{"compound": "a Si dangling bond (backed by three O) with Al in place of the Si near the interface of SiO2 on Si0.75Ge0.25(001) strained to Si", "system": "3.6 Å into the amorphous SiO2 from interface 2", "method": "r²SCAN", "remark": "one site in one model; shallow levels aren't counted", "lowest-energy charge state over the entire Si₀.₇₅Ge₀.₂₅ bandgap [e]": 0.00}